Simulation summary

Formula, Symmetry, Theory, Remark, ΔH_mix from the R-3m end members Sb and As [meV atom⁻¹]
As5Sb3, "R3m, #160", LAK, doubtful: it includes the strain energy of another functional's geometry, 12.84